Calculations on the (100) surface of HIO3 (space group P212121) (ending in O over H, I and O, from the bulk band edges) with r2SCAN+rVV10 yield an electron affinity (EA) of 3.40 eV. Calculations on O-site Cl (Cl_O) in Na14Cd2O9 (space group P-3) (1a site (0, 0, 0), most favorable growth conditions for the defect) with r2SCAN with HSE06 band edges yield an E_f(q = +1, E_F = E_VBM) of -1.70 eV and an E_f(q = 0, E_F = E_VBM) of 1.09 eV.